Computed values

Formula; Case; Method; Remark; C-H bond length in the transition state (breaking bond) [angstrom]; abs(ν_imag) at the TS, rigid slab [1/cm]; net charge on the adsorbate at the saddle point (Bader partitioning) [e]; ZPE correction to Ea,fwd [eV]
reaction Ir(hfac)(CO)2* → Ir(CF3C(O)CC(CF3)O)(CO)2* + H* on Ir(111) precovered with 23.0 B per nm²; 1.61 nm² cell, hfac: hexafluoroacetylacetonate; rev-vdW-DF2; "the layer has a lower arrangement that the search missed; the surface itself rearranges; the layer rearranges into a higher form than its reference, and a lower one may exist; the search may have missed a lower arrangement of the layer"; 1.54; 1268; -2.56; -0.17
H abstraction step Mo((CH3)3CN)2Cl2* → Mo(CH3C(CH2)(CH3)N)((CH3)3CN)Cl2* + H* on molybdenum(110) at an Si precoverage of 11.4 nm⁻²; 1.75 nm² cell; rev-vdW-DF2; the surface itself rearranges; 1.42; 1244; -2.41; -0.17
surface reaction (CH3)2NNH2(ads) → CH3N(CH2)NH2(ads) + H(ads) on Cp-covered Rh(111) (1.9 Cp nm⁻²); 1.57 nm² cell; rev-vdW-DF2; -; 1.55; 953; 0.14; -0.16